DFT results

With transition-state theory on optB88-vdW//r2SCAN+rVV10, we obtain for MoO2Cl2 adsorbed on a full inhibitor layer of trimethoxy(phenyl)silane (bound by SiPh(OMe)3 + H* → SiC8H11O2* + CH4O; 2.1 per nm²) on amorphous SiO2 surface bearing 4.1 OH groups per nm² (surface cell area 1.45 nm²) (remark: not checked against measurements; one patch of a glass that a learned potential made; the slab has a lower form; with estimated vibrations) an activation energy for molecular desorption from the Arrhenius equation at 400 °C of 0.64 eV, a log10[k_des,mol (s⁻¹)] at 250 °C of 11.7 and a log10[k_des,mol (s⁻¹)] at 400 °C of 13.1.
With transition-state theory on optB88-vdW//r2SCAN+rVV10, we obtain for tetrakis(tert-butoxo)hafnium adsorbed on a full inhibitor layer of acetylacetone (enol) (bound by Hacac + NH2* → C5H7O2* + NH3; 3.4 per nm²), less one molecule per cell, on amorphous Si3N4 with surface densities of 4.3 NH2 and 4.3 NH per nm² (surface cell area 1.16 nm²) (remark: not checked against measurements; crowded by its periodic images; one patch of a glass that a learned potential made; the slab has a lower form; with estimated vibrations) an activation energy for molecular desorption from the Arrhenius equation at 250 °C of 1.72 eV, a log10[k_des,mol (s⁻¹)] at 150 °C of 3.4, a log10[k_des,mol (s⁻¹)] at 250 °C of 7.3 and a log10[k_des,mol (s⁻¹)] at 350 °C of 10.0.